Computed values

According to PBEsol at r²SCAN's lattice, the O-As pair (OAs–AsGa) in zinc-blende gallium arsenide in F-43m (trigonal C_3v center, charge q = +1) has a ⟨d(O–Ga)⟩ (defect O, 3 neighbors, 64-site cell, 1 k-point) of 1.997 angstrom.